{"formula": "SbVSe4", "case": "2D sheet", "xc": "PBEsol", "magnetic moment [μB/atom]": 0.04}
{"formula": "MnO2 (manganese dioxide)", "case": "film with its surfaces parallel to the (100) planes, about 9 Å thick, with Se for the outermost O", "xc": "LDA", "magnetic moment [μB/atom]": 0.95}
{"formula": "TiCrSb2", "case": "film with its surfaces parallel to the (10-10) planes, about 14 Å thick, with As for the outermost Sb", "xc": "LDA", "magnetic moment [μB/atom]": 0.58}
{"formula": "modderite (cobalt arsenide)", "case": "(001)-oriented surface, 8.8 Å film", "xc": "LDA", "magnetic moment [μB/atom]": 0.00}
{"formula": "LiFe6Ge4(0001) surface", "sg": "R-3m", "case": "6.4 Å film", "xc": "PBE", "magnetic moment [μB/atom]": 1.05}
{"formula": "Sm (samarium)", "sg": "P6_3/mmc", "case": "(0001)-oriented surface, 6.1 Å film", "xc": "PBE", "magnetic moment [μB/atom]": 6.52}
{"formula": "güggenite (MgCu2O3)", "xc": "PBE", "remark": "doubtful", "magnetic moment [μB/atom]": 0.04}
{"formula": "dhcp cobalt(0001) surface", "sg": "P6_3/mmc", "case": "9.9 Å film", "xc": "AM05", "magnetic moment [μB/atom]": 1.60}
{"formula": "B2 CoFe", "sg": "Pm-3m", "xc": "PBEsol", "magnetic moment [μB/atom]": 2.24, "lab value": "saturation moment per atom = 2.5 μB (ordered CsCl type, 298 K, atomically ordered, approximate value)"}
{"formula": "CoCu(11-20) surface", "sg": "P-6m2", "case": "7.5 Å film", "xc": "PBEsol", "magnetic moment [μB/atom]": 0.86}
{"formula": "Ag", "case": "(001) film, about 10 Å thick, with Fe for the outermost Ag", "xc": "LDA", "magnetic moment [μB/atom]": 1.23}
{"formula": "L11 CoPt(11-20) surface", "case": "8.0 Å film", "xc": "LDA", "magnetic moment [μB/atom]": 1.10}
{"formula": "L12 Fe3Pd", "sg": "Pm-3m", "case": "(111) surface, 6.5 Å film", "xc": "r2SCAN", "magnetic moment [μB/atom]": 2.32}
{"formula": "FeO (ferrous oxide)", "sg": "P4_2/mmc", "xc": "PBE", "remark": "not the ground state", "magnetic moment [μB/atom]": 1.05}
{"formula": "CsRbMnHgF6", "sg": "F-43m", "xc": "PBE", "magnetic moment [μB/atom]": 0.30}
{"formula": "L10 FeNi(110) surface", "sg": "P4/mmm", "case": "7.0 Å film", "xc": "PBEsol", "magnetic moment [μB/atom]": 1.73}